PBE0-D3(BJ)//ωB97X-D3(BJ) run on gaseous MoCp2(OH)2⁻, quartet, rearranged, anion of: bis(cyclopentadienyl)dihydroxomolybdenum (remark: a ground state's spin is unsure) finished: ΔE_elec (doublet − quartet) = 0.08 eV